Simulation summary

When LaCoSi2 (space group Cmcm, orthorhombic) is calculated with HSE06 hybrid DFT (remark: doubtful: it includes the strain energy of another functional's geometry), the formation enthalpy is -0.68 eV/atom.

When Mg3Ag2P2Se (space group P4/mmm, tetragonal) is calculated with SCAN (remark: doubtful: it includes the strain energy of another functional's geometry), the formation enthalpy is -0.51 eV/atom.

When Ag2HgGeSe4 (space group Pmn21) is calculated with r2SCAN meta-GGA, the formation enthalpy is -0.25 eV/atom.

When ZrNiSi (space group P63mc, hexagonal) is calculated with PET-OMat-S (machine-learned potential), the formation enthalpy is -0.86 eV/atom.

When La4IrSeS2 (space group P2/m, monoclinic) is calculated with r2SCAN meta-GGA, the formation enthalpy is -1.98 eV/atom.

When Cd2HgZnTe4 (space group Cm, monoclinic) is calculated with r2SCAN meta-GGA, the formation enthalpy is -0.46 eV/atom.

When HfVCo2B6 (space group C2/m, monoclinic) is calculated with r2SCAN meta-GGA, the formation enthalpy is -0.60 eV/atom.

We ran DFT-LDA on Sn3GeSe4 (space group R3m, rhombohedral) (remark: doubtful: it includes the strain energy of another functional's geometry) and found that its formation enthalpy is -0.37 eV/atom.

When UGa (space group P-6m2, hexagonal) is calculated with MACE-MPA-0 (machine-learned potential), the formation enthalpy is -0.07 eV/atom.

When In2Ga2Sb3As (space group R3m, rhombohedral) is calculated with r2SCAN+rVV10 (remark: doubtful: it includes the strain energy of another functional's geometry), the formation enthalpy is -0.18 eV/atom.

We ran DFT-LDA on MoRh3Co2 (space group P-6m2, hexagonal) (remark: doubtful: it includes the strain energy of another functional's geometry) and found that its formation enthalpy is 0.04 eV/atom.

We ran MACE-MPA-0 (machine-learned potential) on HfNbAg (space group I4mm, tetragonal) and found that its formation enthalpy is 0.04 eV/atom.

When C11H17NS3 (space group P1) is calculated with rVV10, the formation enthalpy is -0.13 eV/atom.

When Cs3Au2Cl3IBr (space group I-4m2, tetragonal) is calculated with rVV10 (remark: doubtful: it includes the strain energy of another functional's geometry), the formation enthalpy is -1.27 eV/atom.

We ran AM05 on Mg2Cd2Zn3S7 (space group Cm, monoclinic) (remark: doubtful: it includes the strain energy of another functional's geometry) and found that its formation enthalpy is -0.87 eV/atom.

We ran HSE06 hybrid DFT on Mg4PdHg2 (space group R-3m, rhombohedral) and found that its formation enthalpy is -0.40 eV/atom.